Simulation summary

| formula | space group | system | functional | Bader charge of O (on the site nearest the fault plane) [e] | shortest O-Ga distance (on the site nearest the fault plane) [Å] | displacement of O off its site (on the site nearest the fault plane) [Å] | Bader charge of O (far from the fault) [e] | shortest O-Ga distance (far from the fault) [Å] | displacement of O off its site (far from the fault) [Å] |
|---|---|---|---|---|---|---|---|---|---|
| GaAs (gallium arsenide) | F$\bar{4}$3m, cubic | substitutional O solute on the As site at a coherent (111) twin boundary, rotational twin, defect charge q = +1 | r²SCAN (VASP) | -1.2 | 2.016 | 0.53 | -1.2 | 2.021 | 0.49 |